First-principles data

DFT (PBEsol) run on LiAu in P4/mmm, no. 123 finished: mean atomic volume = 14.4 Å^3/atom
HSE06+D3 run on ordered In0.5Ga0.5Te in R3m, no. 160 finished: theoretical Eg = 0.58 eV
r²SCAN, from the Fermi surface run on NiTh2Te6 in Pm, no. 6 finished: average unscreened plasma frequency = 2.02 eV
r²SCAN, for the best-conducting or the mean polarisation run on 3R-Ta2CS2 in R-3m, no. 166 finished: lowest plasmon energy for the electric field along the most conductive direction or averaged over directions = 1.91 eV